Calculated properties

## *CCHCHCCCHO + *O → *CCHCHCCCO + *OH on Ir(211)
rev-vdW-DF2 results
remark: not checked against measurements
ΔE_rxn (species adsorbed separately): 0.15 eV

## one Cr atom on free-standing graphene with a six-atom hole (one ring) whose 6 rim atoms are replaced by O
HSE06+rVV10 on r2SCAN+rVV10 geometries results
remark: the same calculation in r2SCAN+rVV10 missed its lab check
E_b at the lowest-energy site, relative to the free atom (positive = bound): 1.22 eV
ΔE at the most stable site, relative to an adatom on the defect-free sheet: -0.96 eV

## interstitial O in a stack of monoclinic HfO2(010) between Mo(110) electrodes with 5.6 more O per nm², 1.3 angstrom from the electrode's outer atomic plane at interface no. 1, 9.4×10¹³ per square centimetre
PBEsol results
remark: one site in one model; not checked against measurements
E_f at the electrode's E_F (O₂ molecule reference): -3.78 eV

## polar orthorhombic (Pca21) Hf0.5Zr0.5O2 with Gd on 6.25% of the cation sites and compensating vacancies on 1.56% of the O sites, (001) film at -1% biaxial strain, one quasi-random Hf15Zr15Gd2O63 cell, single domain, axis 1 the long one and 3 along the polarization as counted from fluorite
LDA results
remark: not checked against measurements
clamped-film piezoelectric coefficient d33,f along the film normal: -3.64 pm/V

## 4H-CSi, gold interstitial (Auᵢ)
DD-RSH-CAM results
nearest-neighbor Au-C distance (charge state +1): 1.96 Å
nearest-neighbor Au-C distance (charge state -1): 2.06 Å

## capture of a free electron by vapor-phase Ru(CO)₂(PH₃) with dissociation to Ru(CO)₂⁻ + PH₃
B2GP-PLYP-D3(BJ)//ωB97X-D3(BJ) results
remark: not checked against measurements
0 K thermochemical limit for the reaction: 0.20 eV

## gas-phase reaction CH3CHCH2 → CH2CHCH2 + H
optB88-vdW//PBE0-D3(BJ) results
ΔH_rxn at 298 K: 352.7 kJ mol⁻¹

## InGaZnO₄ in the amorphous state, Zn atom (bonded to 4 O; 2.83 Å from the defect) at interstitial H (charge -1; as a hydroxyl; nearest metals Ga at 2.5 Å, In at 2.6 Å, Zn at 2.8 Å, Zn at 2.9 Å and In at 3.1 Å)
r2SCAN results
remark: not checked against measurements; a learned potential made the glass; it may ionize in a larger cell; metals trap two of the electrons, and in HSE06 such forms are almost never as stable as charge +1; without the cell's charged background, about 0.2 eV higher per unit of positive charge; with the core hole its sign may differ
initial-state Zn 1s core-level shift (CLS) from the mean Zn binding energy in the defect-free film: -0.33 eV
change in the atom's initial-state Zn 1s binding energy on introducing the defect: 0.19 eV